Calculated properties

Compound & Symmetry & System & Theory & Result \\
\hline
hexagonal ScTe (scandium monotelluride) & P6$_3$/mmc & +1.5% biaxial strain in the (10-10) plane & HSE & density of states within about 0.2 eV of the Fermi level 0.438 states/eV per atom; energy relative to the unstrained cell 3.760 meV/atom; mean in-plane stress, positive in tension 1.586 GPa \\
monoclinic C2 Ge1 Si1 Sn4 & Pm & +4.5% uniaxial strain along [100] & GGA-PBEsol & density of states within about 0.2 eV of the Fermi level 0.288 states/eV per atom; energy relative to the unstrained cell 15.64 meV/atom; uniaxial stress, positive in tension 4.843 GPa \\